Simulation summary

Crystal & System & Theory & Remark & Quadrupole coupling constant C_Q of ¹¹⁵In [MHz] & Asymmetry parameter η of the electric field gradient tensor \\
\hline
amorphous InGaZnO4 of low density (5.53 g/cm³) & In atom (bonded to 5 O; 2.78 Å from the defect) at interstitial H (charge -1; as a hydroxyl; nearest metals Ga at 2.4 Å, In at 2.8 Å, In at 2.8 Å, Ga at 2.9 Å and Zn at 2.9 Å) & DFT-r2SCAN & such values missed their lab check, which had only other elements; a learned potential made the glass; it may ionize in a larger cell; metals trap two of the electrons, and in HSE06 such forms are almost never as stable as charge +1; includes a lasting rearrangement of the glass & -269 & 0.70 \\